DFT results

## tetragonal Ga$_{2}$AsP(112) [zincblende (110)]/perovskite YScO$_{3}$(100) heterojunction
r2SCAN+rVV10 with HSE06 band edges results
valence offset (film less substrate): 3.14 eV
conduction offset (film less substrate): -1.40 eV

## orthorhombic Zn$_{2}$SnO$_{4}$(010) [spinel (110)]/monoclinic TiS$_{3}$(001) heterojunction
r2SCAN+rVV10 with HSE06 band edges results
valence offset (film less substrate): -0.43 eV
conduction offset (film less substrate): 1.30 eV

## I4/m Nb4N5(100) on P-4m2 InGaSb2(001) [zincblende (100)]
r2SCAN+rVV10 with HSE06 band edges results
remark: this method failed a lab check: a barrier's change between two metals on one substrate
electron barrier: 0.02 eV
hole barrier: 0.09 eV

## zircon-type GdVO$_{4}$(100)/chalcopyrite ZnSnSb$_{2}$(101) heterojunction
r2SCAN+rVV10 with HSE06 band edges results
remark: 4f levels left out
valence offset (film less substrate): -4.11 eV
conduction offset (film less substrate): -0.02 eV